Simulation summary

With r²SCAN, we obtain for Ba₂CoO₅Tl [P4/mmm, #123] a formation energy from the elements of -1.83 eV/atom.

Calculations on F₂NaTl [Pbcm, #57] with r²SCAN yield a formation energy from the elements of -2.35 eV/atom.

With DFT-LDA, we obtain for Th6ScNi3 [P63mc] a formation energy from the elements of -0.25 eV/atom.

With r²SCAN, we obtain for O₄Rb₃Ru [I4̄2m, #121] a formation energy from the elements of -1.38 eV/atom.

Calculations on Hf₄O₁₁Sc₂ [P1, #1] with GGA-PBE yield a formation energy from the elements of -3.42 eV/atom.

Calculations on Rb2GeO3 [P-1] with r²SCAN+U yield a formation energy from the elements of -1.90 eV/atom.

Calculations on Pr2CoCrO6 [P21/c] with r²SCAN yield a formation energy from the elements of -2.81 eV/atom.

Calculations on MnO₄Ru [P4̄2₁m, #113] with r²SCAN+U yield a formation energy from the elements of -1.58 eV/atom.